{"compound": "Fe₂NNiZn", "space_group": "P4/mmm, tetragonal", "method": "PET-OMat-S (machine-learned potential)", "bulk modulus [GPa]": 154}
{"compound": "Ge₅MoRh₄", "space_group": "P4/mmm, tetragonal", "method": "GGA-PBEsol", "bulk modulus [GPa]": 202}
{"compound": "AlCuRu₂", "space_group": "P4/mmm, tetragonal", "method": "GGA-PBEsol", "bulk modulus [GPa]": 233}
{"compound": "Os₄Rh₅", "space_group": "I4/mmm, tetragonal", "system": "with the lattice vectors of Os₄Pt₅", "method": "r²SCAN", "bulk modulus [GPa]": 237}
{"compound": "Ni₄Os", "space_group": "Immm, orthorhombic", "method": "PET-OMat-S (machine-learned potential)", "bulk modulus [GPa]": 232}
{"compound": "C₆H₉BrN₂Se₂", "space_group": "C2/c, monoclinic", "method": "MACE-MPA-0+D3(BJ) (machine-learned potential)", "bulk modulus [GPa]": 6}
{"compound": "Mn₆N₂SiZn", "space_group": "P4/mmm, tetragonal", "method": "MACE-MPA-0 (machine-learned potential)", "bulk modulus [GPa]": 145}
{"compound": "FeCo2Ga", "space_group": "P4/mmm", "method": "LDA", "bulk modulus [GPa]": 228}
{"compound": "Mg6NiGa2", "space_group": "P-62m", "method": "r²SCAN", "bulk modulus [GPa]": 55}
{"compound": "Ga₄Ir₂Sc", "space_group": "R-3m, rhombohedral", "method": "GGA-PBEsol", "bulk modulus [GPa]": 154}
{"compound": "Ag₂HgSSnTe₃", "space_group": "Cc, monoclinic", "method": "r²SCAN", "bulk modulus [GPa]": 43}
{"compound": "Au₃CuNi₂Pt₆Rh₄", "space_group": "P1, triclinic", "method": "MACE-MPA-0 (machine-learned potential)", "bulk modulus [GPa]": 205}